When triclinic Br8 Cs1 Li2 Os1 (No. 2) is calculated with r²SCAN+rVV10, the energy of formation is -1.01 eV/atom.

When Sc4SnAsSe2 (P2/m) is calculated with r2SCAN, the energy of formation is -1.48 eV/atom.

When hexagonal Ga3 Ru1 Si2 Y3 (No. 189) is calculated with r2SCAN, the states at the Fermi level per eV per atom of its element (Y 4d) is 0.41, the states at the Fermi level per eV per atom of its element (Ru 4d) is 0.53, the states at the Fermi level per eV per atom of its element (Ga 4s) is 0.031, the states at the Fermi level per eV per atom of its element (Ga 4p) is 0.22 and the states at the Fermi level per eV per atom of its element (Si 3p) is 0.14.

We ran r2SCAN on monoclinic Na3 O6 Sc2 Tc1 (No. 12) and found that its nearest neighbours (Tc–O) is 2.06 Å, its nearest neighbours (Sc–O) is 2.10 Å and its nearest neighbours (Na–O) is 2.38 Å.

When monoclinic As3 Ge2 Si1 (No. 12) is calculated with r²SCAN+rVV10, the calculated least direct gap slope with log volume is 4.59 eV and the hydrostatic bulk modulus is 22.7 GPa.

When triclinic Ag5 Cl8 Rb1 (No. 2) is calculated with r²SCAN+rVV10, the energy above hull is 40 meV/atom, the cohesive energy is 2.81 eV/atom and the density is 4.55 g/cm³.

When Nb5MnRu10B4 (P4/m) is calculated with r2SCAN, the magnetisation is 0.14 T and the spin polarisation at Fermi level is 34 %.

We ran r²SCAN+rVV10 on monoclinic Cl6 K3 La1 (No. 14) and found that its hole mass (at 2° from the normal to the ab plane) is 7.4 m_e, its hole mass (along b) is 42 m_e and its hole mass (at 2° from a) is 45 m_e.

When hexagonal Ag1 As2 Au1 Ba2 (No. 187) is calculated with r²SCAN+rVV10, the states at the Fermi level per eV per atom of its element (Ba 5d) is 0.005, the states at the Fermi level per eV per atom of its element (Ag 4d) is 0.005, the states at the Fermi level per eV per atom of its element (Au 5d) is 0.011, the states at the Fermi level per eV per atom of its element (As 4s) is 0.001 and the states at the Fermi level per eV per atom of its element (As 4p) is 0.031.

We ran r2SCAN on monoclinic Ca6 Mg2 Sr1 (No. 12) and found that its elastic constant (C44) is 16.0 GPa, its elastic constant (C55) is 11.2 GPa, its elastic constant (C66) is 16.1 GPa, its elastic constant (C15) is -7.8 GPa, its elastic constant (C25) is -0.4 GPa and its elastic constant (C35) is 7.7 GPa.

We ran r2SCAN on cubic Mg1 Pd1 Sn1 (No. 216) and found that its states at the Fermi level per eV per atom of its element (Pd 4d) is 0.20, its states at the Fermi level per eV per atom of its element (Sn 5s) is 0.058 and its states at the Fermi level per eV per atom of its element (Sn 5p) is 0.78.

We ran r²SCAN+rVV10 on triclinic C14H10N2O4S (No. 2) and found that its mean Bader charge (C) is 0.05 e, its mean Bader charge (H) is 0.11 e, its mean Bader charge (O) is -0.94 e, its mean Bader charge (N) is -0.54 e and its mean Bader charge (S) is 3.09 e.

We ran r2SCAN on orthorhombic Ag2 As1 F5 O1 (No. 44) and found that its energy above hull is 66 meV/atom, its cohesive energy is 3.38 eV/atom and its density is 4.36 g/cm³.

We ran r2SCAN on tetragonal Ir3 Ti4 W1 (No. 123) and found that its states at the Fermi level per eV per atom of its element (Ti 3d) is 0.71, its states at the Fermi level per eV per atom of its element (W 5d) is 0.67 and its states at the Fermi level per eV per atom of its element (Ir 5d) is 0.72.

We ran r2SCAN on GeSi2As4 (I-42m) and found that its electron density of states mass is 0.29 m_e, its effective density of conduction states at 300 K is 3.8e+18 per cm³, its distance to the next conduction band is 0.25 eV, its hole mass is 0.26 m_e, its hole density of states mass is 0.95 m_e and its effective density of valence states at 300 K is 2.3e+19 per cm³.

When δ-TaN is calculated with r2SCAN, the elastic constant (C11) is 778 GPa, the elastic constant (C12) is 142 GPa and the elastic constant (C44) is 50.5 GPa.